DFT results

| crystal | system | functional | remark | log10 of the uptake rate on Ru(0001) over that on TiO2 (150 °C) | log10 of the uptake rate on Ru(0001) over that on TiO2 (250 °C) | log10 of the uptake rate on Ru(0001) over that on TiO2 (350 °C) |
|---|---|---|---|---|---|---|
| clean Ru(0001) compared with amorphous TiO₂ with an OH density of 4.1 nm⁻² | initial uptake of bis(ethylcyclopentadienyl)ruthenium after the inhibitor (dimethylamino)trimethylsilane (100 Pa; a layer with a one-molecule gap in each cell wherever it stays), under 10 Pa of precursor | transition-state theory on optB88-vdW//r2SCAN+rVV10 (no better than guessing on published processes) | r2SCAN+rVV10 missed its lab check on sticking probabilities; first steps on ideal surfaces, not a film's selectivity; one patch of a glass that a learned potential made; this approach missed its lab check on selectivity; uptake on Ru(0001) may be too high; uptake on TiO2 may be too low | 15.5 | 13.5 | 12.2 |